First-principles data

When zinc-blende GaN (F-43m) (+2.4% uniaxial strain along [001], other dimensions held) is calculated with GFN1-xTB (tight binding), the lowest Γ-point phonon frequency excluding acoustic modes (imaginary reported as negative) is 393.6 cm^-1.

We ran PET-OMat-S (machine-learned potential) on rock-salt NbN (lattice fixed to that of ZrN) (remark: without LO-TO splitting) and found that its maximum zone-center phonon frequency (no LO-TO splitting) is 206 cm^-1.